First-principles data

In2Ga6Se5S3 in P3m1, [11-20] axis strained by +1.6%, remaining dimensions unchanged | PBE+D3(BJ) | hole effective mass m_h* harmonically averaged over directions 0.239 m₀ | total energy per atom referenced to zero strain 1.501 meV atom⁻¹ | σ (uniaxial, tension positive) 1.350 GPa
ScTaCl8 in P2, (001) biaxial strain, ε_∥ = +2%, ε_⊥ = 0 | PBE+D3(BJ) | total energy per atom referenced to zero strain 2.225 meV atom⁻¹ | average of the two in-plane principal stresses (tension taken as positive) 0.622 GPa